DFT results

Compound & System & Method & Remark & Result \\
\hline
GeSe$_{2}$ with an amorphous structure & reaction Ge-Se + NH3 → Ge-NH2 + H-Se of one molecule with one Ge-Se bond, IS, molecule beside a single 2.37 Å bond chosen for low E$_{TS}$, 4 Se around the attacked Ge and 2 Ge around the leaving Se, whose other bond lies at 101° to this one & r2SCAN+rVV10 & a learned potential made the glass & Bader charge on the attacked Ge atom 1.14 e; Bader effective charge of the departing Se atom -0.50 e; Bader effective charge of the N atom originating from the molecule -1.27 e; q$_{Bader}$(transferred H) 0.44 e \\
GeSe with an amorphous structure & reaction Ge-Se + HCl → Ge-Cl + H-Se of one molecule with one Ge-Se bond, at one 2.43 Å bond picked as typical, with the attacked Ge bonded to 2 Se and 1 Ge, and the leaving Se to 2 Ge at an angle of 104° to the bond, before the molecule comes & r2SCAN+rVV10 & a learned potential made the glass & Bader charge on the attacked Ge atom 0.55 e; Bader effective charge of the departing Se atom -0.69 e \\